DFT results

At the r2SCAN+SOC level, SnPb₃Ge₂Si₂ (space group No. 42) shows an electronic DOS in a window of about ±0.4 eV centered on the Fermi energy of 0.322 states/eV per atom.